Computed values

Crystal	Space group	System	Theory	Remark	Calculated band gap [eV]
Y5Si2O12	C2/m, monoclinic	-	HSEsol	-	0.00
GaBP2	P3m1, trigonal	(0001)-plane biaxial strain: +1.5%	HSE06	-	0.96
Ir2SOCl2	Pm, monoclinic	-	r2SCAN	-	1.36
K3LuBrCl5	P1, triclinic	lattice parameters set to Rb3LuBrCl5 values	HISS	-	6.54
SiN	Pnnm	-	HSE06	-	2.66
CsNdO2	R-3m, rhombohedral	-	HSE06	-	3.23
Sr4ZnCdAs4	Cm, monoclinic	lattice parameters set to Ca4ZnCdAs4 values	HSE06	-	1.37
SnC4Si	P1, triclinic	-	r2SCAN	doubtful: the cells may differ in a second way, such as a distortion that only some of them made, so their differences needn't come from the stated change	0.00